Simulation summary

Task: estimate the DFT (r2SCAN) result for Zr$_{2}$PdN [Cmcm].
Answer: resistivity times mean free path along worst axis 12.9 ×10⁻¹⁶ Ω m²

Task: estimate the DFT (r2SCAN) result for ordered SrGa$_{1.5}$Al$_{2.5}$ [Ibam].
Answer: resistivity times mean free path along worst axis 68.1 ×10⁻¹⁶ Ω m²